With r2SCAN, we obtain for Ba3SrNb2O9 in P6_3/mmc an average QTAIM atomic volume of Ba of 25.0 Å³, an average QTAIM atomic volume of Sr of 16.4 Å³, an average QTAIM atomic volume of Nb of 9.1 Å³ and an average QTAIM atomic volume of O of 15.5 Å³.

With r2SCAN+rVV10, we obtain for C26H22N4O2 in P-1 a n(C 2p) per atom summed over filled states of 2.7, an occupied C 2p band center relative to the valence band maximum of -5.42 eV, a n(H 1s) per atom summed over filled states of 0.6, an occupied H 1s band center relative to the valence band maximum of -6.57 eV, a n(O 2p) per atom summed over filled states of 4.7 and an occupied O 2p band center relative to the valence band maximum of -4.91 eV.